Computed values

HfZrSe2Te2 (Pm), sheet, 1 layer by DFT-LDA → DOS within ~0.2 eV of E_F 0.219 states/eV per atom
ScIn3Al2N6 (P3m1), neutral V_N center (site 2 of 6), 36 atoms per supercell, pure elements as reference by DFT (PBE) (remark: doubtful: it includes the strain energy of another functional's geometry) → E_f 1.8 eV
Al2InNP2 (Pm) by r2SCAN meta-GGA → mean nearest-neighbor distance d_NN(In) 2.215 angstrom, mean nearest-neighbor distance d_NN(Al) 2.042 angstrom
E-phase TiNiSi(010), film 5.4 angstroms in thickness by DFT-LDA → work function φ 4.6 eV
ordered Ge0.5Si0.5O2 (P21) by DFT (PBEsol) → calculated E_g 4.1 eV
SnPtSe4 (P-3m1), Bi substituting for Sn, 1 in 4 by rVV10 → DOS within ~0.4 eV of E_F 0.269 states/eV per atom
PdCo5NiAgIn4 (Pmm2) by SevenNet-0 (machine-learned potential) (remark: doubtful: the cell and its end members may not have kept one structure) → mixing enthalpy with respect to Pmm2 PdNi6AgIn4 and Pmm2 PdCo6AgIn4 16.74 meV/atom
Mg3Zn2CdO6 (P31m), (10-10) surface, 5.0 Å film by r2SCAN meta-GGA → calculated E_g (direct) 2.546 eV
Ba3TaTi2O9 (P4/mmm), neutral Ba vacancy (site 1 of 2), 30-atom cell, from the pure elements by r2SCAN meta-GGA (remark: doubtful: it includes the strain energy of another functional's geometry) → E_f 4.4 eV
BaMn2P2(101) (I4/mmm), film 7.2 angstroms in thickness by DFT (PBEsol) → work function φ 3.9 eV
Co2ZrSi2(100) (I4/mmm), film 5.6 angstroms in thickness by r2SCAN meta-GGA → DOS within ~0.2 eV of E_F 0.972 states/eV per atom
MoCrSi2(001) (P21), film 4.7 angstroms in thickness by DFT-LDA → work function φ 4.5 eV